DFT results

At the r2SCAN level, Sc4GeC2Sb [P-6m2] shows a bulk modulus of 108 GPa.

According to r2SCAN, Cs2RbCo(CN)6 [P21/c] has a bulk modulus of 16 GPa.

At the r2SCAN+U level, Mg31NiO32 [Pm-3m, cubic] shows a bulk modulus of 168 GPa.

At the r2SCAN level, MnAu4 [I4/m, tetragonal] shows a bulk modulus of 142 GPa.

According to r2SCAN, Y2MnN3 [Immm] has a bulk modulus of 174 GPa.

According to r2SCAN+rVV10, C8H6Cl2O2 [P-1, triclinic] has a bulk modulus of 13 GPa.

At the r2SCAN level, Ca2Ir2Ge2C [C2/m, monoclinic] shows a bulk modulus of 88 GPa.

According to r2SCAN, zirconium monosulfide [P6_3/mmc, hexagonal] has a bulk modulus of 146 GPa.

According to r2SCAN, Ba3Zn2In [P4/mmm, tetragonal] has a bulk modulus of 23 GPa.

At the r2SCAN+rVV10 level, Sr2RhGe [R3m, rhombohedral] shows a bulk modulus of 30 GPa.

At the r2SCAN level, CoNi2Sn4 [R-3m] shows a bulk modulus of 102 GPa.

At the r2SCAN level, Ca2ScIr4Ge3 [P-4m2, tetragonal] shows a bulk modulus of 138 GPa.

According to r2SCAN, ZrVP [Pnma] has a bulk modulus of 186 GPa.

According to r2SCAN, La3ZrZn4 [P4/mmm, tetragonal] has a bulk modulus of 57 GPa.

According to r2SCAN, FeNi9Ga2 [P4/mmm, tetragonal] has a bulk modulus of 205 GPa.

At the r2SCAN level, Ti8Sn4ON3 [P-3m1, trigonal] shows a bulk modulus of 135 GPa.

At the r2SCAN level, SrPd4In2Al [R-3m, rhombohedral] shows a bulk modulus of 77 GPa.

According to r2SCAN, Sc3HfAu4 [R-3m, rhombohedral] has a bulk modulus of 118 GPa.

According to r2SCAN, Fe3CoAs4 [Pm] has a bulk modulus of 94 GPa.

According to r2SCAN, Y2Ir3Ga [R-3m, rhombohedral] has a bulk modulus of 175 GPa.

At the r2SCAN level, SrBi(BO3)2 [C2/c, monoclinic] shows a bulk modulus of 90 GPa.

According to r2SCAN, La3RhC4 [C2/m, monoclinic] has a bulk modulus of 98 GPa.

At the r2SCAN level, Be4TeO7 [F-43m] shows a bulk modulus of 201 GPa.

At the r2SCAN level, Zr2AuIn [P4/mmm] shows a bulk modulus of 117 GPa.

According to r2SCAN, Sc6Se5 [C2/m, monoclinic] has a bulk modulus of 78 GPa.

At the r2SCAN level, Hf6ZnAs2 [P-62m, hexagonal] shows a bulk modulus of 138 GPa.

According to r2SCAN, Ru4AuGa5 [P4/mmm, tetragonal] has a bulk modulus of 194 GPa.

According to r2SCAN, ThRh2Si2 [I4/mmm, tetragonal] has a bulk modulus of 177 GPa.

According to r2SCAN+U, BaCr2Nb2O11 [C2, monoclinic] has a bulk modulus of 43 GPa.

At the r2SCAN level, La3Pd2CuIn3 [P-62m, hexagonal] shows a bulk modulus of 73 GPa.

At the r2SCAN level, Mn2CoRh9 [P4/mmm, tetragonal] shows a bulk modulus of 226 GPa.

At the r2SCAN+rVV10 level, La6SiSb2S3 [C2/m] shows a bulk modulus of 68 GPa.